With RPBE, we obtain for grain boundary diffusion of Hf along the Σ3(111)[11̄0] symmetric tilt boundary of fcc Cu (remark: the same calculation in r2SCAN missed its lab check) an energy change on segregation from the lowest-energy site in bulk Cu (negative if energetically favourable) of 0.04 eV.